First-principles data

| formula | symmetry | system | method | result |
|---|---|---|---|---|
| CaMgZn2(NH2)3F5 | P1 | - | HSE06 | volume per atom 14.7 Å³ per atom |
| Pt2CuB | Pnma | (100) surface | r2SCAN | work function Φ 5.23 eV |